Calculated properties

Calculations on Li2Sc2TiS6 (space group C2/m, no. 12) with r2SCAN meta-GGA yield a Sc 3d orbital occupancy per atom of 1.6, a Ti 3d orbital occupancy per atom of 2.5, a S 3p orbital occupancy per atom of 4.8 and a normalized first moment of the occupied S 3p projected density of states about the VBM of -2.35 eV.
With r2SCAN meta-GGA, we obtain for Hf3Ni (space group Pm-3n, no. 223) (remark: elastically unstable) a crystal density of 13.1 g/cm³.
With r2SCAN+rVV10, we obtain for RbVP2S7 (space group C2, no. 5) a bulk modulus B of 24 GPa.
With r2SCAN shifted to the HSE06 gap, we obtain for LiCmTi2O6 (space group Pmc21, no. 26) a RI (long-wavelength limit) of 2.19, an ε∞ of 4.78, an index of refraction n for 589 nm light of 2.25, a long-wavelength birefringence of 0.079, a birefringence value (Δn) at λ = 589 nm of 0.086 and an Abbe no. of 27.
With r2SCAN+rVV10, we obtain for Rb3LiCe2S6 (space group C2/m) a ΔHf of -1.80 eV/atom.
With r2SCAN shifted to the HSE06 gap, we obtain for BaBeF4 (space group Pnma) a RI (long-wavelength limit) of 1.47, an ε∞ of 2.17, an index of refraction n for 589 nm light of 1.48, a long-wavelength birefringence of 0.010, a birefringence value (Δn) at λ = 589 nm of 0.010 and an Abbe no. of 110. In experiments on BaBeF4 (phase not stated), the refractive index is 1.447 (at 589 nm, least principal value).
Calculations on Y4InAsTe2 (space group P2/m, no. 10) with r2SCAN+rVV10 yield a magnitude of CQ(As) of 15.1 MHz and a highest nuclear quadrupole resonance frequency of arsenic of 7.58 MHz.
With HSE06 hybrid DFT, we obtain for KCaVBr6 (space group C2/c, no. 15) a largest unsigned sphere-projected magnetic moment among vanadium sites of 1.85 μ_B.
Calculations on the 121Sb Mössbauer parameters of Sb8Se9S3 (space group P-1, no. 2) with r2SCAN+rVV10 yield a site-averaged isomer shift δIS (rel. to InSb) of -5.96 mm/s.
With r2SCAN meta-GGA, we obtain for Zr4RhZn (space group P4/mmm, no. 123) an ε2 at 3 eV excluding the intraband (Drude) term of 14 and an ε2 at 5 eV excluding the intraband (Drude) term of 10.
With r2SCAN meta-GGA, we obtain for NiPt2In4 (space group R-3m, no. 166) a mean Bader charge on nickel atoms of -0.24 e, a mean Bader charge on platinum atoms of -1.18 e and a mean Bader charge on indium atoms of 0.65 e.
With r2SCAN meta-GGA, we obtain for Ca2IrZn3 (space group R-3m, no. 166) a magnitude of CQ(Zn) of 22.8 MHz and a highest nuclear quadrupole resonance frequency of zinc of 6.84 MHz.
Calculations on Cu3(OH)2F4 (space group P21/c, no. 14) with r2SCAN+U yield a calculated minimum direct band gap of 2.65 eV.
Calculations on Ti3C2 (space group C2/m) with r2SCAN meta-GGA yield a ρλ along the worst axis of 22.9 ×10⁻¹⁶ Ω m².
With r2SCAN+rVV10, we obtain for C8H10CdK2N2 (space group C2/c) a calculated bandgap of 5.22 eV.
With r2SCAN meta-GGA, we obtain for K2SnSi3O9 (space group P63/m, no. 176) a G of 45.1 GPa, an E of 114 GPa, a Poisson's ratio of 0.26, a crystal density of 3.43 g/cm³, a hydrostatic bulk modulus of 77.5 GPa and a Ranganathan–Ostoja-Starzewski anisotropy index of 0.27.